Computed values

trigonal Pt₃TeSSe₄ in P3m1 by vdW-DF-C09 -> density of states within about 0.2 eV of the Fermi level 0.263 states/eV per atom
tetragonal PdNbTa in P4/nmm, -4.5% (001) biaxial strain by r²SCAN -> density of states within about 0.2 eV of the Fermi level 0.675 states/eV per atom, energy relative to the unstrained cell 65.12 meV/atom, mean in-plane stress, positive in tension -13.39 GPa